Calculated properties

According to r2SCAN+rVV10, MnInSn2S5 (space group P2_1) has a stabilization energy of the best altermagnetic state over the best competing magnetic state of -105 meV per magnetic atom.